DFT results

Calculations on Mg on Si's site next to Ti on Si's site in beta-Si3N4 (P63/m) (charge -2) with r²SCAN yield a Q_N (Bader, single atom at r = 3.0 Å from the defect centre) of -2.28 e, a Bader charge of one N atom 3.2 Å from the defect center (lower value of the 2 types at that distance) of -2.28 e, a Bader charge of one N atom 3.2 Å from the defect center (higher value of the 2 types at that distance) of -2.11 e, a Q_Si (Bader, single atom at r = 3.6 Å from the defect centre) of 3.08 e, a Q_Si (Bader, single atom at r = 3.7 Å from the defect centre) of 3.08 e and a mean Bader charge per atom for 2 Si atoms lying 3.9 Å from the defect center of 3.09 e.

Calculations on the etch step *Hf + *OH + HF(g) + NH3(g) → *Hf-F + H2O(g) + NH3(g) (HF turning OH into H2O, with NH3 as the proton's relay) on hydroxylated monoclinic HfO$_{2}$(001), with 7.6 bridging OH per nm² (simulation cell with a 1.06 nm² cross-section parallel to the surface) with RPBE//r2SCAN+rVV10 (remark: not checked against measurements) yield a co-adsorption energy of both molecules before reaction (negative if bound) of -0.74 eV, an energy of the separated products relative to the separated reactants of -0.01 eV and a minimum ΔE$_{rxn}$ over the sites sampled (separated reactants → separated products) of -0.57 eV.

Calculations on interstitial H in amorphous In-Ga-Zn oxide (In:Ga:Zn = 2:1:3) (162-atom sample no. 1, Fermi level at the conduction band minimum, against ½H2) with HSE (remark: a learned potential made the glass; the activation energy is too high, to judge by measurements) yield a formation plus migration energy for long-range diffusion, from the lowest-energy site, charge state +1 of -0.05 eV.

Calculations on the aqueous cleavage of the Ge-Ge bond of GeH(GeH3)(OH)-GeH3 (a cluster model of germanium) by HF with H3O⁺ (3 further explicit waters, etchant at 1 mol/L, its parts already together, associative path) with ωB97M-V/SMD//B3LYP-D4 (remark: this method missed its lab check) yield a Gibbs free energy of the reactant complex relative to the separated reactants at 25 °C of 7.4 kJ mol⁻¹, a ΔG‡(TS1) vs. separated reactants (Ge–F formation + H transfer, 25 °C) of 7.9 kJ mol⁻¹, a ΔG for forming the first intermediate, an adduct, from the separate reactants at 25 °C of 3.7 kJ mol⁻¹, a ΔG(TS2, Ge–Ge cleavage) vs. separated reactants at 25 °C of 139.3 kJ mol⁻¹, a G$_{rel}$ of intermediate 2 after bond scission and attachment of a new group to the center (25 °C, reference: separated reactants) of 139.0 kJ mol⁻¹ and a Gibbs energy ΔG of the post-reactive complex relative to the reactants at infinite separation (25 °C) of -10.0 kJ mol⁻¹.